Calculated properties

compound & space group & theory & result \\
\hline
Ba$_2$AgP & R$\bar{3}$m, #166 & r²SCAN+rVV10 shifted to the HSE06 gap & refractive index at long wavelengths 3.03; electronic permittivity 9.15; refractive index at 589 nm 4.15; birefringence at long wavelengths 0.018; birefringence at 589 nm 0.248; onset of direct absorption at 1 per μm 1.27 eV \\
NaLiUS$_3$ & P2$_1$/m, #11 & r²SCAN shifted to the HSE06 gap & refractive index at long wavelengths 2.22; electronic permittivity 4.93; refractive index at 589 nm 2.35; birefringence at long wavelengths 0.243; birefringence at 589 nm 0.369; onset of direct absorption at 1 per μm 2.57 eV \\
CaGeN$_2$ & Pna2$_1$, #33 & r²SCAN shifted to the HSE06 gap & refractive index at long wavelengths 2.18; electronic permittivity 4.77; refractive index at 589 nm 2.25; birefringence at long wavelengths 0.063; birefringence at 589 nm 0.064; Abbe number 26 \\
Na3Mn3GeO8 & C2/m & r²SCAN+U shifted to the HSE06 gap & refractive index at long wavelengths 1.91; electronic permittivity 3.65; refractive index at 589 nm 1.97; birefringence at long wavelengths 0.328; birefringence at 589 nm 0.371; Abbe number 21 \\
Rb$_3$UNp$_3$Se$_8$ & R$\bar{3}$m, #166 & r²SCAN+rVV10 shifted to the HSE06 gap & refractive index at long wavelengths 2.32; electronic permittivity 5.40; refractive index at 589 nm 2.62; birefringence at long wavelengths 0.353; birefringence at 589 nm 0.697; onset of direct absorption at 1 per μm 1.83 eV \\
C$_{11}$H$_{13}$BrN$_2$O & P2$_1$, #4 & r²SCAN+rVV10 shifted to the HSE06 gap & refractive index at long wavelengths 1.72; electronic permittivity 2.96; refractive index at 589 nm 1.75; birefringence at long wavelengths 0.204; birefringence at 589 nm 0.226; Abbe number 32 \\
Ba$_2$CaWO$_6$ & C2/m, #12 & r²SCAN shifted to the HSE06 gap & refractive index at long wavelengths 2.05; electronic permittivity 4.20; refractive index at 589 nm 2.10; birefringence at long wavelengths 0.007; birefringence at 589 nm 0.007; Abbe number 28 \\
C$_{27}$H$_{33}$N$_3$O$_5$ & P1, #1 & r²SCAN+rVV10 shifted to the HSE06 gap & refractive index at long wavelengths 1.72; electronic permittivity 2.96; refractive index at 589 nm 1.76; birefringence at long wavelengths 0.248; birefringence at 589 nm 0.302; Abbe number 22 \\
Hf$_2$TiPd$_4$Sb$_4$ & I$\bar{4}$2m, #121 & r²SCAN shifted to the HSE06 gap & refractive index at long wavelengths 4.15; electronic permittivity 17.2; refractive index at 589 nm 5.22; birefringence at long wavelengths 0.089; birefringence at 589 nm 0.857; onset of direct absorption at 1 per μm 1.35 eV \\
CsRbMnF$_6$ & F$\bar{4}$3m, #216 & r²SCAN+U shifted to the HSE06 gap & refractive index at long wavelengths 1.52; electronic permittivity 2.31; refractive index at 589 nm 1.53; Abbe number 48; onset of direct absorption at 1 per μm 6.31 eV; theoretical onset above band gap 0.73 eV \\
TlYBeF$_6$ & P2$_1$/m, #11 & r²SCAN shifted to the HSE06 gap+SOC & refractive index at long wavelengths 1.63; electronic permittivity 2.66; refractive index at 589 nm 1.65; birefringence at long wavelengths 0.016; birefringence at 589 nm 0.017; Abbe number 46 \\
NbAsO$_4$ & Pna2$_1$, #33 & r²SCAN shifted to the HSE06 gap & refractive index at long wavelengths 2.20; electronic permittivity 4.83; refractive index at 589 nm 2.28; birefringence at long wavelengths 0.109; birefringence at 589 nm 0.116; Abbe number 21 \\
KInBr$_4$ & Pnna, #52 & r²SCAN+rVV10 shifted to the HSE06 gap & refractive index at long wavelengths 1.79; electronic permittivity 3.22; refractive index at 589 nm 1.84; birefringence at long wavelengths 0.010; birefringence at 589 nm 0.009; Abbe number 25 \\
CsPb$_2$NpCl$_8$ & P$\bar{1}$, #2 & r²SCAN+rVV10 shifted to the HSE06 gap & refractive index at long wavelengths 1.86; electronic permittivity 3.45; refractive index at 589 nm 1.91; birefringence at long wavelengths 0.091; birefringence at 589 nm 0.107; Abbe number 20 \\
AlTiNbO$_6$ & P4$_2$nm, #102 & r²SCAN shifted to the HSE06 gap & refractive index at long wavelengths 2.26; electronic permittivity 5.09; refractive index at 589 nm 2.34; birefringence at long wavelengths 0.149; birefringence at 589 nm 0.160; Abbe number 20 \\
Li$_3$SbSe$_3$ & R3c, #161 & r²SCAN shifted to the HSE06 gap & refractive index at long wavelengths 2.44; electronic permittivity 5.94; refractive index at 589 nm 2.64; birefringence at long wavelengths 0.247; birefringence at 589 nm 0.308; Abbe number 8.9 \\
monoclinic Li4MnWO6 & C2 & r²SCAN+U shifted to the HSE06 gap & refractive index at long wavelengths 2.04; electronic permittivity 4.15; refractive index at 589 nm 2.13; birefringence at long wavelengths 0.101; birefringence at 589 nm 0.158; Abbe number 11 \\
AgInSnTe$_4$ & I$\bar{4}$, #82 & r²SCAN+rVV10 shifted to the HSE06 gap & refractive index at long wavelengths 3.20; electronic permittivity 10.2; refractive index at 589 nm 4.21; birefringence at long wavelengths 0.014; birefringence at 589 nm 0.045; onset of direct absorption at 1 per μm 1.36 eV \\
ordered Sn$_{0.5}$Ge$_{0.5}$F$_3$ & C2/c, #15 & r²SCAN shifted to the HSE06 gap & refractive index at long wavelengths 1.63; electronic permittivity 2.65; refractive index at 589 nm 1.65; birefringence at long wavelengths 0.019; birefringence at 589 nm 0.022; Abbe number 38 \\
C$_{12}$H$_8$Br$_2$MnN$_4$ & Pnnm, #58 & r²SCAN+rVV10 shifted to the HSE06 gap & refractive index at long wavelengths 1.78; electronic permittivity 3.15; refractive index at 589 nm 1.83; birefringence at long wavelengths 0.319; birefringence at 589 nm 0.361; Abbe number 17 \\
KCuPaTe$_3$ & Cmcm, #63 & r²SCAN+rVV10 shifted to the HSE06 gap & refractive index at long wavelengths 2.61; electronic permittivity 6.79; refractive index at 589 nm 2.86; birefringence at long wavelengths 0.258; birefringence at 589 nm 0.356; onset of direct absorption at 1 per μm 2.01 eV \\
VOF$_3$ & P2$_1$/c, #14 & r²SCAN+rVV10 shifted to the HSE06 gap & refractive index at long wavelengths 1.93; electronic permittivity 3.74; refractive index at 589 nm 1.99; birefringence at long wavelengths 0.239; birefringence at 589 nm 0.269; Abbe number 22 \\
beta-Ba3Ge4 & P42/mnm & r²SCAN shifted to the HSE06 gap & refractive index at long wavelengths 4.12; electronic permittivity 17.0; refractive index at 589 nm 3.48; birefringence at long wavelengths 0.003; birefringence at 589 nm 0.617; onset of direct absorption at 1 per μm 0.54 eV \\
C$_6$H$_{14}$ClEuN$_{10}$O$_7$ & P$\bar{1}$, #2 & r²SCAN+rVV10 shifted to the HSE06 gap & refractive index at long wavelengths 1.69; electronic permittivity 2.86; refractive index at 589 nm 1.99; birefringence at long wavelengths 0.155; birefringence at 589 nm 0.439; onset of direct absorption at 1 per μm 2.19 eV \\